compound, space group, system, method, result, observed
CaTiO3 (calcium titanate), R3c, gap: HSE06, the Bethe-Salpeter equation (on r2SCAN's bands), binding energy of the lowest singlet exciton by the Bethe-Salpeter equation 0.686 eV; height of the first bright exciton above the lowest singlet 228 meV; separation of the lowest singlet from the first that isn't dark 0.000 meV; height of the lowest singlet exciton above the lowest triplet 108.2 meV, -
CuCsO, Cmcm, -, the Bethe-Salpeter equation (on r2SCAN's bands), binding energy of the lowest singlet exciton by the Bethe-Salpeter equation 0.608 eV; height of the first bright exciton above the lowest singlet 17 meV; total oscillator strength of the first bright exciton 1.46 per nm³; best-polarised oscillator strength of the first bright exciton 4.4 per nm³; height of the lowest singlet exciton above the lowest triplet 98.8 meV, -
Mo2PdO7, C2, -, the Bethe-Salpeter equation (on r2SCAN's bands), binding energy of the lowest singlet exciton by the Bethe-Salpeter equation 1.682 eV; height of the first bright exciton above the lowest singlet 418 meV; total oscillator strength of the first bright exciton 0.13 per nm³; best-polarised oscillator strength of the first bright exciton 0.4 per nm³; height of the lowest singlet exciton above the lowest triplet 414.9 meV, -
Ga2BAs3O12, C2, gap: G0W0, the Bethe-Salpeter equation (on r2SCAN's bands), binding energy of the lowest singlet exciton by the Bethe-Salpeter equation 1.162 eV; height of the first bright exciton above the lowest singlet 428 meV; separation of the lowest singlet from the first that isn't dark 0.000 meV; total oscillator strength of the first bright exciton 0.12 per nm³; best-polarised oscillator strength of the first bright exciton 0.4 per nm³; height of the lowest singlet exciton above the lowest triplet 401.1 meV, -
CsInSiF6, F-43m, -, the Bethe-Salpeter equation (on r2SCAN's bands), binding energy of the lowest singlet exciton by the Bethe-Salpeter equation 1.650 eV; height of the first bright exciton above the lowest singlet 0.000 meV; separation of the lowest singlet from the first that isn't dark 0.000 meV; total oscillator strength of the first bright exciton 16.38 per nm³; best-polarised oscillator strength of the first bright exciton 16.4 per nm³; height of the lowest singlet exciton above the lowest triplet 2022.5 meV, -
rock-salt thallium bromide, -, -, the Bethe-Salpeter equation (on r2SCAN's bands), binding energy of the lowest singlet exciton by the Bethe-Salpeter equation 0.164 eV; height of the first bright exciton above the lowest singlet 0.000 meV, TlBr (Pm-3m): exciton binding energy = 9 meV (free exciton at direct gap)
Hg2Zn2(SO4)3, P1, -, the Bethe-Salpeter equation (on r2SCAN's bands), binding energy of the lowest singlet exciton by the Bethe-Salpeter equation 1.225 eV; height of the first bright exciton above the lowest singlet 0.000 meV; separation of the lowest singlet from the first that isn't dark 0.000 meV; total oscillator strength of the first bright exciton 0.46 per nm³; best-polarised oscillator strength of the first bright exciton 1.4 per nm³; height of the lowest singlet exciton above the lowest triplet 654.8 meV, -
NH4Cl3, R3m, -, the Bethe-Salpeter equation (on r2SCAN's bands), binding energy of the lowest singlet exciton by the Bethe-Salpeter equation 2.512 eV; height of the first bright exciton above the lowest singlet 1592 meV; separation of the lowest singlet from the first that isn't dark 1492 meV; height of the lowest singlet exciton above the lowest triplet 710.5 meV, -
Si3H6S, P1, -, the Bethe-Salpeter equation (on r2SCAN's bands), binding energy of the lowest singlet exciton by the Bethe-Salpeter equation 0.877 eV; height of the first bright exciton above the lowest singlet 0.000 meV; total oscillator strength of the first bright exciton 2.29 per nm³; best-polarised oscillator strength of the first bright exciton 6.9 per nm³; height of the lowest singlet exciton above the lowest triplet 150.9 meV, -
GeO2, R3, gap: G0W0, the Bethe-Salpeter equation (on r2SCAN's bands), binding energy of the lowest singlet exciton by the Bethe-Salpeter equation 1.279 eV; height of the first bright exciton above the lowest singlet 0.000 meV; total oscillator strength of the first bright exciton 0.38 per nm³; best-polarised oscillator strength of the first bright exciton 0.6 per nm³; height of the lowest singlet exciton above the lowest triplet 380.1 meV, -
CaAl2Si2O8, P-3c1, gap: G0W0, the Bethe-Salpeter equation (on r2SCAN's bands), binding energy of the lowest singlet exciton by the Bethe-Salpeter equation 0.911 eV; separation of the lowest singlet from the first that isn't dark 0.000 meV; height of the lowest singlet exciton above the lowest triplet 96.2 meV, -
TaInF6, R-3, -, the Bethe-Salpeter equation (on r2SCAN's bands), binding energy of the lowest singlet exciton by the Bethe-Salpeter equation 1.120 eV; height of the first bright exciton above the lowest singlet 0.000 meV; total oscillator strength of the first bright exciton 0.25 per nm³; height of the lowest singlet exciton above the lowest triplet 971.6 meV, -